DFT results

Within r2SCAN meta-GGA, Ga2Hf5N6 (P-3m1) is found to have a net spin moment of 0.00 μB per atom. Within r2SCAN meta-GGA, CuCd3 (P6_3/mmc) is found to have a net spin moment of 0.00 μB per atom. Within r2SCAN meta-GGA, NaCl-type CeN (remark: the magnetic order is undecided) is found to have a net spin moment of 0.34 μB per atom. Within r2SCAN meta-GGA, Gd2Ru2Al (C2/c) (remark: the magnetic order is undecided) is found to have a net spin moment of 2.83 μB per atom. BaIr2P2 (I4/mmm) was studied in r2SCAN+rVV10, where its net spin moment equals 0.00 μB per atom. Within r2SCAN meta-GGA, MgPdAu4Zn4 (R-3m) is found to have a net spin moment of 0.00 μB per atom. Ba2WS4Cl2 (C2) was studied in r2SCAN+rVV10, where its net spin moment equals 0.00 μB per atom. Within DFT (PBE), CsLiIr4Si3 (P4/mmm) is found to have a net spin moment of 0.00 μB per atom. Within r2SCAN meta-GGA, MgZrIr2Sb2 (I-42d) is found to have a net spin moment of 0.00 μB per atom. Within r2SCAN meta-GGA, PrFeSi3 (I4mm) (remark: 4f moments left out) is found to have a net spin moment of 0.03 μB per atom. Mg2Pb (Fm-3m) was studied in DFT (PBE), where its net spin moment equals 0.00 μB per atom. Rh2PbTe (P-6m2) was studied in r2SCAN meta-GGA, where its net spin moment equals 0.00 μB per atom. Pt6Tl4B (R-3m) was studied in r2SCAN meta-GGA, where its net spin moment equals 0.00 μB per atom. Within r2SCAN+rVV10, NbMoO5Cl (P21) is found to have a net spin moment of 0.00 μB per atom. TbHfNi2Sb2 (P-4m2) was studied in r2SCAN meta-GGA (remark: 4f moments left out), where its net spin moment equals 0.00 μB per atom. BaAl2O(BO3)2 (R32) was studied in r2SCAN+rVV10, where its net spin moment equals 0.00 μB per atom. ScSbO3 (Pnma) was studied in r2SCAN meta-GGA, where its net spin moment equals 0.00 μB per atom. Within r2SCAN meta-GGA, Ca2Y3H13 (C2/m) is found to have a net spin moment of 0.00 μB per atom. Within HSE06+D3, BiHg4S2Cl5 (P2_1) is found to have a net spin moment of 0.00 μB per atom. KVO2(TeO3) (Pna2_1) was studied in r2SCAN meta-GGA, where its net spin moment equals 0.00 μB per atom. Within r2SCAN meta-GGA, RuB4S4 (P1) is found to have a net spin moment of 0.00 μB per atom. Within r2SCAN meta-GGA, CeTh2O6 (I4/mmm) is found to have a net spin moment of 0.00 μB per atom. Within r2SCAN+rVV10, RhGeTe (Pbca) is found to have a net spin moment of 0.00 μB per atom. Within r2SCAN meta-GGA, TbAsS (Pnma) (remark: 4f moments left out) is found to have a net spin moment of 0.00 μB per atom.